harmonic transition-state theory on optB88-vdW//rev-vdW-DF2 predicts that the dissociation of adsorbed O3 into adsorbed O2 and O on O-precovered Ir(211) (9.1 O atoms per nm²) (1.09 nm² cell) (remark: the same calculation in rev-vdW-DF2 missed its lab check on clean surfaces' barriers; the layer rearranges into a higher form than its reference, and a lower one may exist; an adsorbed state may be short-lived; it may split as it lands; the layer has a lower arrangement that the search missed; the search may have missed a lower arrangement of the layer; no saddle, as the path falls straight to the products) has a lg(k_fwd/s⁻¹) at 200 °C of 10.2, a lg(k_fwd/s⁻¹) at 300 °C of 10.6 and a lg(k_fwd/s⁻¹) at 400 °C of 10.8.

HSE06 hybrid DFT gives Mg on Ti's site next to a vacancy of O in rutile TiO2 in P42/mnm (charge +1, spin 1/2, about C1 symmetry, nucleus: O with 3 Ti at 1.92 to 2.10 Å, 2.59 Å from the atom with the most spin) (remark: this charge is never the stable one) an isotropic hyperfine parameter a for ¹⁷O of -11.1 MHz, a ¹⁷O anisotropic hfi parameter (A∥ − a)/2 of -9.06 MHz, a N↑ − N↓ in the atom's Voronoi cell of 0.051 electrons, a l = 0 projected spin population in the atom's PAW sphere of 0.002 electrons and an atomic p spin population ρp (PAW sphere) of 0.047 electrons.

a collision-limit estimate on ωB97M(2)//PBE0-D3(BJ) gives the gas-phase reaction Mo(CO)5(PH3) → Mo(CO)5 + PH3 (remark: not checked against measurements) an upper bound on log10(k∞/s⁻¹) at 200 °C of 1.0, an upper bound on log10(k∞/s⁻¹) at 300 °C of 3.9 and an upper bound on log10(k∞/s⁻¹) at 400 °C of 5.9.

DFT (PBEsol) predicts that Ta diffusion along the coincident-site Cu(111)/Si3N4(0001) heterointerface (β-Si3N4) (matched at 9:1 surface cells, rotated by 0°, Si3N4 strained by -0.3% and -0.3%) (remark: the same calculation in r2SCAN missed its lab check; an idealized interface) has a segregation energy from the energetically most favorable site in bulk copper (negative if exothermic) of -0.56 eV.

r2SCAN meta-GGA gives an In atom (bonded to 5 O at 2.08 to 2.18 Å) in amorphous In-Zn oxide (In:Zn = 1:2) (defect-free, quenched sample 6) (remark: such values missed their lab check, which had only other elements; a learned potential made the glass) a ¹¹⁵In C_Q of 154 MHz and a quadrupolar asymmetry of 0.85.

rev-vdW-DF2 gives an ordered monolayer of the thiol C12H10S (R-SH → RS* + ½ H2, R = biphenyl-4-yl) on adsorbate-free Co(0001) surface (3.81 molecules per nm², 2 per cell) (remark: this kind of calculation missed its lab check; such tilts were far too large) an average chain tilt angle with respect to the surface normal of 36.5 degrees.

ωB97M-V/SMD//B3LYP-D4 with no outer waters predicts that [Cu(C6H4O2)2]³⁻(aq) (roughly seesaw, singlet, ligand bound by 4 phenolic O; ligand, in any protonation state: catecholate) has a HOMO energy of -6.390 eV, a lowest unoccupied molecular orbital (LUMO) energy (state may be diffuse) of 1.070 eV, a Gibbs energy of solvation in a continuum solvent of -1540.8 kJ/mol and a dipole moment μ about the centre of mass of 0.24 D.

r2SCAN meta-GGA predicts that Co diffusion along the (10-11)[1-210] symmetric tilt grain boundary in hcp Ru (remark: this method missed its lab check) has an energy of substitutional Co relative to the lowest-energy Co configuration there of 0.00 eV, a relative energy of the substitutional Co–vacancy pair on Ru sites, referenced to the most stable Co state there of 2.01 eV and an energy difference between the Co interstitial or interstitialcy and the most stable state of Co there of 4.00 eV.

r2SCAN meta-GGA predicts that an O atom (bonded to 2 Ga and 2 Zn; 3.75 Å from the defect) at interstitial H (charge +1; as a hydroxyl; nearest metals Ga at 2.3 Å, Zn at 2.4 Å, Zn at 2.5 Å, Ga at 2.7 Å and Ga at 2.8 Å) in amorphous Ga-Zn oxide (Ga:Zn = 1:1) (remark: not checked against measurements; a learned potential made the glass; without the cell's charged background, about 0.2 eV higher per unit of positive charge; with the core hole its sign may differ) has an initial-state contribution to the O 1s binding energy shift from the average over O atoms in the defect-free film of 0.47 eV and an initial-state chemical shift of the O 1s XPS binding energy from the same atom's defect-free value of 0.13 eV.

r2SCAN meta-GGA gives a Zn atom (neighbours O at 1.94 and 2.01 Å; H at 1.61 Å; nearest metal Ga at 2.76 Å; 1.61 Å from the defect) at an O vacancy with one H 2.2 Å away (charge -1; as H on metal; the missing O was bonded to 1 Ga and 2 Zn; the metals nearest to the vacant site are Zn at 1.6 Å, Ga at 1.7 Å, Zn at 1.7 Å, Zn at 2.7 Å and Zn at 3.3 Å) in amorphous InGaZnO4 (remark: not checked against measurements; a learned potential made the glass; it may ionize in a larger cell; metals trap two of the electrons, and in HSE06 such forms are almost never as stable as charge +1; without the cell's charged background, about 0.2 eV higher per unit of positive charge; with the core hole its sign may differ) an initial-state contribution to the Zn 1s binding energy shift from the average over Zn atoms in the defect-free film of 0.76 eV and an initial-state chemical shift of the Zn 1s XPS binding energy from the same atom's defect-free value of -0.06 eV.

optB86b-vdW on r2SCAN geometries gives Hf diffusing by the vacancy mechanism in Ta2AlC in P63/mmc (starting from Hf on Al's site and a vacancy of Al, whose lowest pair has Hf moved to Ta's site) (remark: not checked against measurements; activation energies built on it missed their lab check) a barrier to migration parallel to the (001) plane of 1.29 eV and a peak energy of the highest impurity–vacancy exchange step, measured from the most strongly bound impurity–vacancy pair of 1.29 eV.

transition-state theory on r2SCAN+rVV10 with PBEsol's prefactor predicts that a stepped Ta(110) surface with a single Al adatom at a close-packed step (remark: this method missed its lab check on barriers; the program warned about an electronic state; the slab's magnetism may be an artefact; the prefactor is assumed, and may be tenfold off) has a kex,down per path (T = 25 °C) of 68000 s⁻¹, a kex,down per path (T = 100 °C) of 2.5e+06 s⁻¹, a kex,down per path (T = 250 °C) of 1.6e+08 s⁻¹ and a kex,down per path (T = 400 °C) of 1.5e+09 s⁻¹.